Within PBEsol, O substituting for F in Cs2NaTlF6 [Fm-3m] (16.7% O) is found to have a net spin moment of the cell of 1 μB and a largest spin moment on one atom of 0.894 μB.
Within PBEsol, the (110) surface of Hg2InSe [C2/m] (3.9 Å film) is found to have an electron affinity of 3.93 eV.
Within HSE06, tetragonal Ti8Ni2CuAg [I4/mmm, #139] is found to have a density of states within about 0.4 eV of the Fermi level of 0.491 states/eV per atom, a shear modulus (Hill average) of 54.25 GPa, a Young's modulus (Hill average) of 143.9 GPa, a highest zone-centre vibration of the computed cell of 323.3 cm⁻¹, an energy of mixing from Ti4NiCu and Ti4NiAg in the P4/mmm structure of 9.845 meV/atom and a Poisson's ratio (Hill average) of 0.326.
A (0 1 0)-oriented surface of monoclinic Li3Tl2Br5 [C2/m, #12] (film thickness 6.3 Å) was studied in r²SCAN, where its surface energy equals 0.23 J/m2.
A neutral C-on-S antisite in Nb4SnC2S [P-6m2] (32-atom cell, from the pure elements) was studied in r2SCAN+rVV10, where its formation energy equals 2.11 eV.
Within r²SCAN, Pb substituting for In (11-fold site) in BaAu4In6 [P-6m2] (1 in 18) is found to have a substitution energy of 0.45 eV.
Neutral interstitial N in hexagonal Hf4ZnN2S [P-6m2, #187] (pure-element reservoirs, 32-atom supercell) was studied in r2SCAN+D3(BJ)-ATM, where its formation energy equals -1.09 eV.
A (1 0 0)-oriented surface of orthorhombic H2MnOCl2 [Pnma, #62] (film thickness 13.3 Å) was studied in HSE12, where its theoretical band gap equals 5.23 eV.